DFT results

EtOH adsorbed on bare GaP(110), coverage 0.80 per nm², intact
functional: r2SCAN+rVV10
total Bader charge summed over the adsorbate atoms, net of nuclear charge: 0.02 e
VL shift upon adsorption: -0.65 eV

bismuth solute at the Σ3[1-10](111) symmetrical tilt grain boundary in body-centered cubic molybdenum, Γ = 1/0.69 atoms/nm²
functional: r²SCAN
remark: not checked against measurements
free-surface segregation energy, ΔE_seg^FS, relative to substitutional solute in bulk Mo, for the lowest-energy site on either fracture surface (negative = segregation favored): -4.56 eV

amorphous gallium zinc oxide with an atomic Ga:Zn ratio of 5:1, O atom (bonded to 3 Ga and 1 Zn; to 2 Ga and 1 Zn without the defect; 2.51 Å from the defect) at an O vacancy (charge +2; the missing O was bonded to 3 Ga; nearest metals Ga at 1.9 Å, Ga at 2.8 Å, Ga at 2.9 Å, Ga at 3.1 Å and Ga at 3.6 Å)
functional: r²SCAN
remark: such values missed their lab check; a learned potential made the glass; includes a lasting rearrangement of the glass
¹⁷O quadrupolar coupling constant C_Q: 3.05 MHz
electric field gradient asymmetry parameter: 0.77

beta-SiC, Mg substituting for Si, 3C polytype, charge +1, spin 3/2, about Td symmetry, nucleus: Si with 4 C at 1.88 Å, 4.61 Å from the atom with the most spin, mean of 12 alike
functional: r2SCAN on HSE06 geometries
remark: the isotropic part lacks core polarization
²⁹Si Fermi contact term: 0.02 MHz
axial spin-dipolar term b of the ²⁹Si A-tensor (A∥ = a_iso + 2b): -0.43 MHz

SiI3OCH3(ads) → SiI2OCH3(ads) + I(ads) on Si-terminated NbSi2(10-12)
functional: rev-vdW-DF2
remark: this method missed its lab check; further bonds break past the saddle
barrier height from the adsorbed reactant to the transition state: 0.07 eV
transition-state energy referenced to the vapor-phase reactant: -0.74 eV

AlCl* on Al/Rh-terminated RhAl(110) precovered with 8.9 O*/nm², cell cross-section 1.01 nm^2
functional: r2SCAN+rVV10//rev-vdW-DF2
remark: the same calculation in rev-vdW-DF2 missed its lab check on clean surfaces; the surface itself rearranges; the layer rearranges into a higher form than its reference, and a lower one may exist; may include a further rebuilding of the surface
adsorption energy ΔE_ads (exothermic negative): -5.05 eV
adsorption energy penalty vs. the clean surface (positive = weaker binding): -1.49 eV

Si-I, Al on a lattice site neighboring Au on a lattice site, charge 0, spin 1, about C3v symmetry, nucleus: Si with 4 Si at 2.34 to 2.36 Å, 3.91 Å from the atom with the most spin, mean of 6 alike
functional: DD-PBE0 on HSE06 geometries
remark: the ground state is unsure; the isotropic part lacks core polarization
²⁹Si Fermi contact term: -2.97 MHz
axial spin-dipolar term b of the ²⁹Si A-tensor (A∥ = a_iso + 2b): -1.88 MHz

amorphous indium gallium oxide with an atomic In:Ga ratio of 2:1, In atom (bonded to 6 O; 3.78 Å from the defect) at an O vacancy holding one H (charge -1; as H on metal; the missing O was bonded to 1 In and 2 Ga; nearest metals Ga at 1.7 Å, Ga at 1.9 Å, In at 1.9 Å, In at 3.2 Å and In at 3.3 Å)
functional: HSE06 on r2SCAN geometries
remark: such values missed their lab check, which had only other elements; a learned potential made the glass; it may ionize in a larger cell; metals trap two of the electrons, and in HSE06 such forms are almost never as stable as charge +1
nuclear quadrupole interaction constant C_Q(¹¹⁵In): -232 MHz

a-Al2O3 on a-SiO2, O atom (bonded to 3 Al at 1.83 to 1.87 Å; 2.4 Å from the defect's centre; 4.7 Å into the amorphous Al2O3 from the interface) at an O vacancy (charge +2; 3.7 Å into the amorphous Al2O3 from the interface) in a stack
functional: HSE
remark: one small model of the interface; includes a wider rearrangement of the stack
q_O (IAO, ground state): -0.89 e

bare β-Si3N4(0001), band of the C-H stretch of CH3 bonded to two Si (the highest in wavenumber of 3 such; one mode per cell) at the reacting site after the step SiMe3(NMe2) → SiMe3* + NMe2*, 1.5 nm² cell
functional: GGA-PBEsol
remark: such values missed their lab check in r2SCAN+rVV10; the product may have lower forms
harmonic wavenumber: 3081 cm⁻¹

amorphous gallium zinc oxide with an atomic Ga:Zn ratio of 2:1, O atom (of a hydroxyl; neighbours Ga at 1.84 Å (which has 4 O), Ga at 1.92 Å (5 O); H at 0.993 Å; 0.99 Å from the defect) at interstitial H (charge +1; as a hydroxyl; nearest metals Ga at 2.3 Å, Ga at 2.4 Å, Ga at 2.6 Å, Ga at 3.3 Å and Ga at 3.3 Å)
functional: r2SCAN with half a core hole
remark: such values missed their lab check; a learned potential made the glass
change in oxygen K-edge X-ray absorption onset energy from that of the same atom without the defect: 1.28 eV
centre-of-gravity shift of the O K-edge absorption spectrum with respect to the same atom in the defect-free cell: 1.24 eV

Ga3AlP4 (space group P-43m), Sb substituting for Ga, ordered alloy
functional: r2SCAN with HSE06 band edges
remark: such peaks were too low in GaN
E_em (radiative e⁻ capture, initial charge +2): 1.05 eV